Crystal; System; Method; d(Cl-H) within the group, prior to the kick [Å]; H-Cl distance at its nearest contact with the surface (before the kick) [Å]; Initial net Bader charge of the group [e]; pre-kick Bader charge of the kicked Cl [e]
initially bare α-quartz SiO2(0001), closed by siloxane bridges, then modified (added HCl: 7.0 per nm²); recoil ejection of HCl from the surface, kick along the outward normal to the group HCl as a whole, which has no covalent bonds to the surface and whose Cl is outermost, 1.44 nm² cell at 0 K; r2SCAN meta-GGA; 1.30; 2.27; 0.00; -0.39